DFT results

We ran r²SCAN on NiRhCuSn (F-43m) and found that its local magnetic moment on Ni is 0.12 Bohr magnetons and its local magnetic moment on Rh is 0.08 Bohr magnetons.